Simulation summary

Q: What does PBE0-D3(BJ)//ωB97X-D3(BJ) give for the gas-phase bond fission of WH2Cl4 yielding WHCl4 + H (remark: not checked against measurements)?
A: The energy required to break the bond at T = 0 K is 1.91 eV.

Q: What does PBE0-D3(BJ)//ωB97X-D3(BJ) give for the gas-phase dissociation ZrH2Cl → ZrHCl + H (remark: not checked against measurements; a structure keeps a stray imaginary mode)?
A: The energy required to break the bond at T = 0 K is 2.97 eV.

Q: What does r2SCAN on r2SCAN+rVV10 geometries give for a free-standing (010) film of 6 cation layers cut from monoclinic (P21/c) HfO2 (with 2 H2O taken up on each face per 26 Å² cell) (remark: not checked against measurements; sensitive to the arrangement of H)?
A: The abs(E_vac(top face) − E_vac(bottom face)) is 0.00 eV.

Q: What does HSE06 on r2SCAN+rVV10 geometries give for Ge-doped polar orthorhombic ZrO2 (Pca2₁) with Ge on 6.25% of cation sites ((111) epitaxial film, biaxial strain of +2%, alloy modelled by one Zr30Ge2O64 SQS, spatially uniform switching via a tetragonal structure) (remark: the polar phase is strongly distorted; the tetragonal structure is distorted)?
A: The calculated Eg (at the transition state) is 5.50 eV.

Task: estimate the transition-state theory on ωB97M-V//r2SCAN+rVV10 result for the reaction [C5H13O2Si]* + Ru(tmm)(CO)3 → [C5H13O2Si]Ru(tmm)(CO)2* + CO (Ru(tmm)(CO)3 = tricarbonyl(trimethylenemethane)ruthenium) at a full inhibitor layer of trimethoxy(propyl)silane (bound by Si(nPr)(OMe)3 + H* → SiC5H13O2* + CH4O; 2.8 per nm²), less one molecule per cell, on amorphous SiO2 with 4.1 OH per nm² (1.45 nm² cell, gas at 10 Pa) (remark: not checked against measurements; an unconfirmed saddle; one patch of a glass that a learned potential made; the slab has a lower form; with estimated vibrations).
Answer: log10 of the net rate per site in s⁻¹ at 150 °C, ignoring competing reactions -15.4, log10 of the net rate per site in s⁻¹ at 250 °C, ignoring competing reactions -12.8 and log10 of the net rate per site in s⁻¹ at 350 °C, ignoring competing reactions -11.0

Q: What does harmonic transition-state theory on RPBE//rev-vdW-DF2 give for the reaction CHCOH* → COH* + CH* on Ni(111)?
A: The base-10 logarithm of the forward reaction rate constant in s⁻¹ at 200 °C is 2.8, the base-10 logarithm of the forward reaction rate constant in s⁻¹ at 300 °C is 4.6, the base-10 logarithm of the forward reaction rate constant in s⁻¹ at 400 °C is 5.9, the 300 °C reverse rate constant per site at unit coverages, log10(k/s⁻¹) is 3.6 and the common logarithm of the reaction probability per molecule striking the surface from the gas at 300 °C is 0.0.

Task: estimate the transition-state theory on HSE06-D3(BJ)//r2SCAN+rVV10 with a CCSD(T) cluster correction result for the reaction Si2H5* + H* → SiH2* + SiH4(g) (elimination from an adsorbed fragment; the group's SiH3 leaves with the other site's H, and its Si atom bonds to that site) at two bonded surface atoms (Ge-Si2H5 and Ge-H) on otherwise saturated H/Si(110) surface (1.25 nm² supercell) (remark: not checked against measurements; a lower path may exist).
Answer: common logarithm of the barrier-crossing rate coefficient in s⁻¹ at 400 °C -6.7, common logarithm of the barrier-crossing rate coefficient in s⁻¹ at 600 °C -1.9, common logarithm of the barrier-crossing rate coefficient in s⁻¹ at 800 °C 1.1 and common logarithm of the barrier-crossing rate coefficient in s⁻¹ at 1000 °C 3.1

Task: estimate the r2SCAN result for a Mg-on-Si substitution in 4H-CSi (4H polytype, charge -2, on the Si site with 4 C at 1.88 to 1.89 Å, atom: C with 3 Si at 1.81 Å and 1 Mg at 2.08 Å, 2.1 Å from the defect).
Answer: ground-state Bader charge of C -2.76 e and defect-induced change in the Bader charge on carbon -0.03 e

Task: estimate the ωB97M-V//r2SCAN+rVV10 result for (cyclopentadienyl)tris(dimethylamido)hafnium adsorbed on a full inhibitor layer of acetylacetone (enol) (bound by Hacac + NH2* → C5H7O2* + NH3; 3.4 per nm²), less one molecule per cell, on a-Si3N4 surface bearing 4.3 NH2 groups and 4.3 NH groups per nm² (1.16 nm² supercell) (remark: not checked against measurements; one patch of a glass that a learned potential made; the slab has a lower form).
Answer: molecular E_ads, negative for exothermic adsorption -1.06 eV

Task: estimate the HSE06 result for a vacancy on the Al sublattice in w-AlN (charge -1, spin 1, about Cs symmetry, nucleus: N with 3 Al at 1.79 to 1.82 Å, 3.37 Å from the atom with the most spin, mean of 2 alike) (remark: the sign means little, as η is near 1).
Answer: ¹⁴N nuclear quadrupole coupling constant -0.43 MHz and η 0.91

Q: What does harmonic transition-state theory on r2SCAN+rVV10//rev-vdW-DF2 give for the reaction MoCl4* + Zn* → MoCl3* + ZnCl* on Mo(110) (remark: the same calculation in rev-vdW-DF2 missed its lab check on barriers; only an estimate, as no saddle converged)?
A: The log10 of the forward rate constant in site⁻¹ s⁻¹ at 200 °C and unit coverages is 3.9, the log10 of the forward rate constant in site⁻¹ s⁻¹ at 300 °C and unit coverages is 5.7, the log10 of the forward rate constant in site⁻¹ s⁻¹ at 400 °C and unit coverages is 6.9 and the 300 °C reverse rate constant per site at unit coverages, log10(k/s⁻¹) is 13.1.

Task: estimate the r2SCAN result for Si substituting for Co at the coincidence interface of Si-terminated CoSi2(111) with Ru(0001) (substituting on the most open Co site, one antisite atom per 0.86 nm², matched at 7:13 surface cells, rotated by 5.2°, Ru strained by 2% and 2%) (remark: not checked against measurements; an idealized interface, with no sites tried inside the Ru).
Answer: E_seg vs. substitutional solute in bulk CoSi2 (E_seg < 0: segregation favored) -0.97 eV